{"compound": "PaU2PuAs4", "space_group": "P2/m", "method": "r²SCAN", "E_form [eV atom⁻¹]": -1.26}